| formula | space group | method | result |
|---|---|---|---|
| CaBiO2Cl | P21/m | r²SCAN | m_e*[010] 0.56 mₑ; electron effective mass at 14° from the a axis 0.85 mₑ; electron effective mass m_e* at 14° from the (001) normal 4.2 mₑ |
| RbK2AgF6 | P21/c | r²SCAN | m_e*[010] 9.6 mₑ; electron mass parallel to the a-axis 12 mₑ |
| Ti2O(PO4)2·2H2O | P-1 | r²SCAN | electron effective mass along an axis tilted 16 degrees from [1−11] 5.5 mₑ; electron effective mass along an axis tilted 25 degrees from [11−1] 11 mₑ |
| GdBi2O4F | P4/mmm | r²SCAN | m_e* (∥ ab) 0.26 mₑ; electron effective mass along c 0.39 mₑ |
| PbN2I2 | C2/m | r2SCAN+rVV10 | m_e*[010] 0.29 mₑ; electron mass parallel to the a-axis 0.30 mₑ; electron effective mass along c 35 mₑ |
| Tl2PmTbSe4 | P2/m | r2SCAN+rVV10 | electron mass parallel to the a-axis 0.48 mₑ; m_e*[010] 0.66 mₑ; conduction-band effective mass normal to the (001) plane 6.1 mₑ |
| PbBi6Te10 | R-3m | r2SCAN+rVV10 | m_e* (∥ ab) 0.16 mₑ; electron effective mass along c 6.9 mₑ |
| CaScF5 | C2/c | r²SCAN | electron effective mass along c 4.9 mₑ |